Simulation summary

solid B3N3Cl6 (SMILES ClB1N(Cl)B(Cl)N(Cl)B(Cl)N1Cl), molecular crystal, space group R3, 1 formula unit per primitive cell by rev-vdW-DF2 (remark: this method missed its lab check on differences between like compounds; probably too high, as the crystal has no thermal expansion or disorder) -> sublimation entropy at 298 K and 1 bar 203 J/(mol K)
monoclinic HfO2 in P21/c, In on Hf's site next to Sc on Hf's site, charge -1, spin 1/2, about C1 symmetry, nucleus: In with 7 O at 2.10 to 2.40 Å, part of the defect, 2.4 Å from the atom with the most spin by r2SCAN on HSE06 geometries (remark: a lower, rearranged state exists) -> quadrupole coupling eQVzz/h of ¹¹⁵In 144 MHz, net spin on the atom (in its Voronoi cell) 0.001 electrons
RhAl in Pm-3m, I trapped at a vacancy of Rh, I next to 8 Al and 6 Rh, including the vacancy's formation, I taken from I2 gas, removed Rh referred to the pure element by r2SCAN+rVV10 on rescaled r2SCAN geometries (remark: not checked against measurements) -> solution energy (without zero-point energy) 7.89 eV, solution energy (with zero-point energy from r2SCAN) 7.90 eV
Ru(0001) slab with H adatoms in threefold fcc sites at full monolayer coverage, C atom (in C12H31MoN4, which has no bond to the surface; bonded to N and 3 C; one of 2 alike) of reacted Mo(NtBu)2(NMe2)2 (turned into C12H31MoN4 (with H from the slab, with no bond to the surface)), coverage 0.63 per nm² by r2SCAN ΔSCF on r2SCAN+rVV10 geometries (remark: not checked against measurements; other products may be lower; the hole is probably overscreened in this small cell; a charge-transfer final state, so the main line may lie higher) -> core-level C 1s binding-energy shift (relative to C bonded to N and 3 C in gaseous Mo(NtBu)2(NMe2)2, after adding the adsorbate-free surface's work function) 0.74 eV, final-state (screening) part of the C 1s shift (relative to C bonded to N and 3 C in gaseous Mo(NtBu)2(NMe2)2, after adding the adsorbate-free surface's work function) -1.12 eV
strontium-doped Hf₀.₅Zr₀.₅O₂, monoclinic P21/c polymorph, 3.12% cation-site substitution, 1.56% of O sites vacant as compensation, clamped to the polar phase's (111) plane at +3% biaxial strain, in its own lowest orientation, one quasi-random Zr16Hf15SrO63 cell by r2SCAN+rVV10 (remark: not checked against measurements) -> energy relative to the polar Pca21 film -39.3 meV per formula unit
wz-ZnS with a cation-site Ca concentration of 41.7%, stress-free, one quasi-random Zn28Ca20S48 cell by HSE06 hybrid DFT (remark: not checked against measurements) -> longitudinal sound speed along c at open circuit 4.80 km/s
one extra H2O molecule (intact or dissociated into two OH groups) in amorphous In-Ga-Zn-O (In:Ga:Zn = 2:1:2), at a site beside a void where it rests at charge 0 as two hydroxyls, with O bonded to Ga at 1.85 Å, Zn at 1.97 Å, and O bonded to Zn at 2.01 Å, In at 2.13 Å, Fermi level at the conduction band minimum, against water vapour by HISS (remark: a learned potential made the glass; not checked against measurements, and a related check on crystals missed; without dispersion; one site in one model) -> formation energy (charge 0) -0.91 eV
diamond cubic elemental silicon, substitutional Bi complexed with substitutional Bi, net spin 0 μB at charge +2 and 1 μB at charge +1 by DD-r2SCAN (remark: one charge is never the lowest (negative U); the pair isn't bound at some charges; other motions may carry the capture; such barriers missed their lab check, and real ones can be far lower) -> Marcus capture barrier (electron capture at charge +2) 1.94 eV